Calculated properties

## Mg2B (P42/mnm)
PET-MAD-S 1.6 (machine-learned potential) results
remark: without LO-TO splitting
highest Γ-point phonon frequency: 522 cm^-1

## cubic TaMnRhAl (F-43m)
DFT (PBE) results
remark: without LO-TO splitting
highest Γ-point phonon frequency: 302 cm^-1

## tetragonal GaAl2PAs2 (I-4m2), +3% biaxial strain in the (001) plane, other dimensions held
r2SCAN meta-GGA results
remark: without LO-TO splitting
highest Γ-point phonon frequency: 394 cm^-1

## trigonal Ga3Al3As5Sb (P3m1), -1% biaxial strain in the (0001) plane
PET-OMat-S (machine-learned potential) results
remark: without LO-TO splitting
highest Γ-point phonon frequency: 366 cm^-1